Q: What does an independent-particle absorption spectrum (r2SCAN, shifted to G0W0's gap) give for MgCd4Se5 (space group I-4)?
A: The theoretical maximum solar cell efficiency for a film 30 nm thick is 4.68 %, the calculated optical absorption edge minus bandgap is 0.02 eV, the refractive-index anisotropy at 589 nm is 0.002 and the RI at 589 nm is 2.54.

Q: What does an independent-particle absorption spectrum (r2SCAN+rVV10, shifted to HSE06's gap) give for cadmium silicon diphosphide chalcopyrite?
A: The theoretical maximum solar cell efficiency for a film 30 nm thick is 1.92 %, the calculated optical absorption edge minus bandgap is 0.73 eV, the refractive-index anisotropy at 589 nm is 0.031 and the RI at 589 nm is 3.36.
Experiment gives it a size of the birefringence of 0.05 (chalcopyrite, single crystal, approximate) and a refractive index of 3.414 (at 632.8 nm, in the basal plane, 300 K).

Task: estimate the an independent-particle absorption spectrum (r2SCAN+rVV10, shifted to HSE06's gap) result for InAlN$_{2}$ (indium aluminum nitride) (space group Pmc2$_{1}$).
Answer: theoretical maximum solar cell efficiency for a film 30 nm thick 2.26 %, calculated optical absorption edge minus bandgap 0.07 eV, refractive-index anisotropy at 589 nm 0.050 and RI at 589 nm 2.37

Task: estimate the an independent-particle absorption spectrum (r2SCAN+rVV10, shifted to HSE06's gap) result for CsSb2S4 (space group P-1).
Answer: theoretical maximum solar cell efficiency for a film 30 nm thick 4.8 %, calculated optical absorption edge minus bandgap 0.51 eV, refractive-index anisotropy at 589 nm 0.532 and RI at 589 nm 3.03

Q: What does an independent-particle absorption spectrum (r2SCAN+rVV10, shifted to HSE06's gap) give for Li2BaTe2 (space group I4/mmm)?
A: The theoretical maximum solar cell efficiency for a film 30 nm thick is 3.12 %, the calculated optical absorption edge minus bandgap is 0.36 eV, the refractive-index anisotropy at 589 nm is 0.059 and the RI at 589 nm is 2.66.